Computed values

Q: What does r2SCAN + defect scattering theory give for Al2Y (Fd-3m) (remark: not checked against measurements; this defect holds the excess only above a site fraction of about 1e-12 at 400 °C)?
A: The residual resistivity per at.% of excess Y (dilute limit, with Y on Al's site as the compensating defect) is 52.0 μΩ cm.